{"formula": "Zr₃Ni₃Sb₄", "sg": "I-43d", "xc": "r2SCAN+rVV10", "bulk modulus [GPa]": 133}
{"formula": "Mg₄VO₅", "sg": "I4/m", "xc": "r2SCAN+U", "bulk modulus [GPa]": 171}
{"formula": "Mn₂Pd₅In", "sg": "Pbam", "xc": "r2SCAN meta-GGA", "bulk modulus [GPa]": 149}
{"formula": "Ga6AlAs4Te4", "sg": "F-43m", "xc": "r2SCAN+rVV10", "bulk modulus [GPa]": 49}
{"formula": "ScPS", "sg": "Pnma", "xc": "r2SCAN meta-GGA", "bulk modulus [GPa]": 101}
{"formula": "PdRuSbTe₃", "sg": "Pm", "xc": "r2SCAN+rVV10", "bulk modulus [GPa]": 102}
{"formula": "ScTiCo₂Si₂", "sg": "Pmn2₁", "xc": "r2SCAN meta-GGA", "bulk modulus [GPa]": 150}
{"formula": "Mo₂Te₃Se", "sg": "R3m", "xc": "r2SCAN+rVV10", "bulk modulus [GPa]": 42}
{"formula": "Pb₃HfO₈", "sg": "P2", "xc": "r2SCAN+rVV10", "bulk modulus [GPa]": 135}
{"formula": "Ca₄CdO₅", "sg": "R-3m", "xc": "r2SCAN+rVV10", "bulk modulus [GPa]": 126}
{"formula": "InW₂N₃", "sg": "P-6m2", "xc": "r2SCAN meta-GGA", "bulk modulus [GPa]": 245}
{"formula": "NaTlIn₂Se₄", "sg": "R-3m", "xc": "r2SCAN+rVV10", "bulk modulus [GPa]": 48}
{"formula": "BiGaHfSnO₈", "sg": "Imm2", "xc": "r2SCAN meta-GGA", "bulk modulus [GPa]": 193}
{"formula": "Ag₄W₉S₁₈I₄", "sg": "C2", "xc": "r2SCAN+rVV10", "bulk modulus [GPa]": 38}
{"formula": "K₂Zn₁₃S₁₄", "sg": "P-4m2", "xc": "r2SCAN meta-GGA", "bulk modulus [GPa]": 63}
{"formula": "LuNi", "sg": "Cmcm", "xc": "r2SCAN meta-GGA", "bulk modulus [GPa]": 94}
{"formula": "Tl₄HfS₄", "sg": "P2₁/c", "xc": "r2SCAN+rVV10", "bulk modulus [GPa]": 23}
{"formula": "Ti2MnFe", "sg": "Fm-3m", "xc": "r2SCAN meta-GGA", "bulk modulus [GPa]": 57}
{"formula": "Li3As4O12", "sg": "C2/m", "xc": "r2SCAN+rVV10", "bulk modulus [GPa]": 97}
{"formula": "Nb₁₄BeAl₆C₇", "sg": "P6₃/m", "xc": "r2SCAN meta-GGA", "bulk modulus [GPa]": 183}
{"formula": "KTaSeS", "sg": "P6₃mc", "xc": "r2SCAN+rVV10", "bulk modulus [GPa]": 77}
{"formula": "ZnBeTe₂", "sg": "P-4m2", "xc": "r2SCAN+rVV10", "bulk modulus [GPa]": 57}
{"formula": "KZnHTe", "sg": "P2₁/m", "xc": "r2SCAN+rVV10", "bulk modulus [GPa]": 16}
{"formula": "Cr₅O₁₂", "sg": "R-3", "xc": "r2SCAN+U", "bulk modulus [GPa]": 29}